DFT results

TiO2:Ca (rutile, 2 Ca_Ti + 2 V_O in 8 f.u.), lowest arrangement found, stress-free, space group Amm2, the ideal rutile cell's axes a ≤ b, single domain at 0 K and fixed strain / DFT-LDA (remark: the same calculation in r2SCAN+rVV10 missed its lab check; the rutile cell is probably only metastable; the rutile cell is partly reconstructed; its symmetry isn't settled; undoped rutile TiO2 comes out much too soft) / mean zero-frequency dielectric permittivity ε(0) 21.5 / static relative permittivity along the a axis 19.2 / static κ along the b axis 19.2 / total (ionic + electronic) dielectric constant in the c direction 26.0
the aqueous conversion of [Y(H2PO4)(H2O)7]²⁺ (dodecahedral, singlet, ligand bound by 1 phosphoryl O, protonated at phosphoryl O ×2) to [Y(H2PO4)(H2O)8]²⁺ (capped square antiprismatic, singlet, ligand bound by 1 phosphoryl O, protonated at phosphoryl O ×2), balanced by liquid water; ligand, in any protonation state: phosphate / ωB97M-V/SMD//B3LYP-D4 with 12 explicit outer waters and a learned potential's vibrations (remark: not checked against measurements; unsure by about 10 kJ/mol) / standard free energy change ΔG° at 25 °C 16.0 kJ/mol
bare Si0.5Ge0.5(100), with buckled dimers (p(2×2)) versus amorphous SiO2 with 4.1 OH per nm², initial uptake of PCl3 with no inhibitor, precursor at 10 Pa / transition-state theory on HSE06-D3(BJ)//r2SCAN+rVV10 (no better than guessing on published processes) (remark: r2SCAN+rVV10 missed its lab check on sticking probabilities; first steps on ideal surfaces, not a film's selectivity; one patch of a glass that a learned potential made; the slab has a lower form; this approach missed its lab check on selectivity; uptake on bare SiGe may be too high) / log10 of the uptake rate on bare SiGe over that on SiO2 (400 °C) 11.0 / log10 of the uptake rate on bare SiGe over that on SiO2 (500 °C) 10.0 / log10 of the uptake rate on bare SiGe over that on SiO2 (600 °C) 9.1
oxygen vacancy in amorphous In–Zn–O (In:Zn = 5:1) / HSE06 (relaxed in HSE06) (remark: a learned potential made the glass; not checked against measurements; the RPA puts such levels lower in energy; leaves out sites that trap nothing; some of its traps are shallow in r2SCAN, and may ionise in a larger cell) / standard deviation among sites of the thermodynamic charge transition level (+2/0) 0.50 eV / site-to-site variation (standard deviation) of the +2/0 level, after any energetically favourable hop at each charge 0.39 eV / standard deviation across sites of the ε(+2/0) level, with the +2 and 0 states at the same site 0.44 eV
the gas-phase dissociative electron attachment e⁻ + Pd(OAc) → Pd⁻ + OAc / CCSD(T)//ωB97X-D3(BJ) (remark: not checked against measurements) / thermochemical threshold E_th(0 K) 2.47 eV
gas-phase electron-impact dissociative ionization e + PdO2 → PdO⁺ + O + 2e / PBE0-D3(BJ)//ωB97X-D3(BJ) (remark: not checked against measurements; a ground state's spin is unsure) / thermochemical threshold E_th(0 K) 11.47 eV
β-Si3N4, Cr substitutional on Si, overall spin moment 2 μB when the defect charge is 0, 3 μB when it is -1 / DD-r2SCAN (remark: from an extrapolated curve; such barriers missed their lab check, and real ones can be far lower) / classical barrier for hole capture at charge state -1 (configuration-coordinate diagram) 1.08 eV
reaction Ru(dmbd)(CO)2* → Ru(dmbd)(CO)* + CO* on Ru/Si-terminated CsCl-type RuSi(110), dmbd: 2,3-dimethylbutadiene / optB88-vdW//rev-vdW-DF2 (remark: this method puts whole depositions too far uphill) / ΔE_rxn (species adsorbed separately) -0.48 eV
gaseous Sc(SH)⁺, doublet, cation of: (sulfanyl)scandium / ωB97X-D3(BJ) / r(Sc-S) 2.326 angstrom
low-density a-InGaZnO4 model with ρ = 4.75 g·cm⁻³, O atom (neighbours Zn at 1.85 Å (which has 3 O), Ga at 1.89 Å (4 O), In at 2.12 Å (3 O); 2.71 Å from the defect) at an O vacancy holding one H (charge +1; as H on metal; the missing O was bonded to 2 In and 1 Zn; nearest metals In at 2.1 Å, Zn at 2.5 Å, In at 2.6 Å, Zn at 2.9 Å and Zn at 3.7 Å) / LAK ΔSCF on r2SCAN geometries (remark: not checked against measurements; a learned potential made the glass; without the cell's charged background, about 0.2 eV higher per unit of positive charge) / O 1s core-level shift (CLS) from the mean O binding energy in the pristine film 0.40 eV
SrPt2Cd4 (P42/mnm), relaxed using the r2SCAN functional / GGA-PBEsol / ballistic conductance per unit area across the (001) plane 0.534 ×10¹⁵ S/m² / ballistic conductance per unit area across the (100) plane 0.437 ×10¹⁵ S/m² / ballistic conductance per unit area across the (110) plane 0.466 ×10¹⁵ S/m² / ballistic conductance per unit area across the (101) plane 0.556 ×10¹⁵ S/m² / ballistic conductance per unit area across the (111) plane 0.554 ×10¹⁵ S/m²
AlCl3 on OH/H-terminated Si(100)-(2×1), one of each per dimer, with the OH groups all on one side of the dimer row, coverage 0.85 × 10¹⁴ cm⁻², molecular state / r2SCAN+rVV10 / adsorption-induced vacuum level shift 0.94 eV
a free-standing (010) film of 6 cation layers cut from polar orthorhombic (Pca21) Hf0.5Zr0.5O2, polar axis c, Hf and Zr in alternate planes, with 2 × (O replaced by 2 F) on each face per 27 Å² cell / HSE06 on r2SCAN+rVV10 geometries (remark: this method missed its lab check; it may have no barrier to the lower form; only metastable; the k-mesh can miss a band edge) / E_vac − E_VBM(bulk) averaged over both surfaces 8.54 eV
gas-phase reaction SiF3(dmp) → SiF3 + dmp, dmp: 3-dimethylaminopropyl / PBE0-D3(BJ) / Si-C bond length to the leaving ligand in the reactant 1.869 angstrom / Si-N bond length to the leaving ligand in the reactant 2.266 angstrom / Wiberg-Mayer bond order to the leaving group (total) 1.08 / total Bader charge of the departing ligand in the reactant complex -0.59 e / vertical electronic dissociation energy (unrelaxed fragments) 510 kJ/mol
conversion of the ring species cyclo[CCCH2CH2CCH(O)CH2CH2]* to cyclo[CCCH2CH2CH(O)CCHCH2]* with release of H* onto Ir(211) / rev-vdW-DF2 (remark: this method missed its lab check) / E_a from the adsorbed reactant 0.48 eV
isolated slab with 2 metal-atom layers built from bulk P21/c ZrO2 in the (001) orientation, 2 H2O adsorbed on each surface per 27 Å² cell / HSE06 on r2SCAN+rVV10 geometries (remark: the same calculation in r2SCAN+rVV10 missed its lab check) / surface formation energy (mean of both faces, relative to the crystal and free H2O at 0 K) 0.0 J m⁻² / adsorption energy per H2O relative to the bare film (negative if favorable) -1.402 eV